crystal & symmetry & functional & remark & result \\
\hline
triclinic Ga6AsP4Sb & P1 & DFT-PBEsol & - & direction-averaged hole mass mh (harmonic mean) 0.172 m_0; mixing energy relative to Ga6P5Sb and Ga6As5Sb in the Cm structure -0.518 meV per atom \\
NaBa3SrTa3O12 & R-3m & DFT-PBEsol & doubtful & direction-averaged hole mass mh (harmonic mean) 3.393 m_0 \\
Ba4SiGeTe8 & Pm & rVV10 & - & direction-averaged hole mass mh (harmonic mean) 0.314 m_0 \\
monoclinic SrPbHf2O6 & Cm & SCAN & - & direction-averaged hole mass mh (harmonic mean) 1.644 m_0 \\